With BEEF-vdW, we obtain for S3SeVW (#156) an electronic density of states near the Fermi level (within about 0.4 eV) of 0.247 states/eV per atom, a spin polarization near the Fermi level of -38.36 % and a maximum local spin moment of 0.914 μ_B. Calculations on Au4CuInSn6 (#146) with r²SCAN yield an electronic density of states near the Fermi level (within about 0.4 eV) of 0.372 states/eV per atom. With HSE06, we obtain for a neutral vacancy on the calcium sublattice (V_Ca) in Ag2Ca (#74) (24-atom simulation cell) an electronic density of states near the Fermi level (within about 0.4 eV) of 0.318 states/eV per atom. With r2SCAN+rVV10, we obtain for a substitutional tin impurity at the aluminum site (Sn_Al) in AlCoNiPt (#8) (1 in every 9 substituted) an electronic density of states near the Fermi level (within about 0.4 eV) of 0.777 states/eV per atom, a spin polarization near the Fermi level of -47.44 %, a net magnetic moment of the simulation cell (spin only) of 22 μ_B and a maximum local spin moment of 1.790 μ_B. With r²SCAN, we obtain for a substitutional germanium impurity at the silicon site (Ge_Si) (next to 7 Hf, 1 Ni and 1 Si) in Hf3NiSi3 (#12) (1 in every 18 substituted) an electronic density of states near the Fermi level (within about 0.4 eV) of 0.413 states/eV per atom. Calculations on a substitutional iron impurity at the cobalt site (Fe_Co) in CoGePtSi (#26) (1 in every 8 substituted) with optPBE-vdW yield an electronic density of states near the Fermi level (within about 0.4 eV) of 0.322 states/eV per atom. With PBEsol, we obtain for a substitutional nickel impurity at the cobalt site (Ni_Co) (12-fold site) in Co9Si2Y (#141) (1 in every 18 substituted) an electronic density of states near the Fermi level (within about 0.4 eV) of 1.177 states/eV per atom, a spin polarization near the Fermi level of -34.65 %, a net magnetic moment of the simulation cell (spin only) of 16.63 μ_B and a maximum local spin moment of 1.065 μ_B. With r2SCAN+rVV10, we obtain for neutral rhodium on the aluminum site (Rh_Al) (next to 6 Al, 3 Co, 1 Cu and 1 Rh) in Al6CoCu2Rh (#156) (30-atom simulation cell) an electronic density of states near the Fermi level (within about 0.4 eV) of 0.425 states/eV per atom. With PBEsol, we obtain for Br substituting for O in Sc9In3O2 (P-3m1) (1 in 4) an electronic density of states near the Fermi level (within about 0.4 eV) of 0.895 states/eV per atom. With HSE06, we obtain for the neutral yttrium self-interstitial (Y_i) in Al6Y (#125) (28-atom simulation cell) an electronic density of states near the Fermi level (within about 0.4 eV) of 0.319 states/eV per atom. With r²SCAN, we obtain for YMn2O6 (P-31m) an electronic density of states near the Fermi level (within about 0.4 eV) of 0.418 states/eV per atom, a spin polarization near the Fermi level of 98.83 % and a maximum local spin moment of 2.422 μ_B. Calculations on As substituting for N in ScZrN2 (R-3m) (1 in 14) with HSE06 yield an electronic density of states near the Fermi level (within about 0.4 eV) of 0.199 states/eV per atom. Calculations on Ta3B2 (P4/mbm) with HISS yield an electronic density of states near the Fermi level (within about 0.4 eV) of 0.205 states/eV per atom. With WC, we obtain for LaPPd2Sb (#67) an electronic density of states near the Fermi level (within about 0.4 eV) of 0.382 states/eV per atom. Calculations on Al4Cu3La2Zn (#115) with r²SCAN yield an electronic density of states near the Fermi level (within about 0.4 eV) of 0.532 states/eV per atom. With PBEsol, we obtain for Pb substituting for Al in Ta2AlC MAX phase (P63/mmc) (1 in 8) an electronic density of states near the Fermi level (within about 0.4 eV) of 0.339 states/eV per atom.